Computed values

| crystal | space group | system | functional | result |
|---|---|---|---|---|
| Li2InAlSe4 (lithium indium aluminum selenide) | I-4 | - | GGA-PBEsol | hole mass (harmonic mean over directions) 0.526 m_e |
| ordered Ge0.375Si0.625 | Pm | [100] axis strained uniaxially by -2.4% | Tersoff (force field) | energy relative to the unstrained cell 5.499 meV/atom; uniaxial stress, positive in tension -3.429 GPa |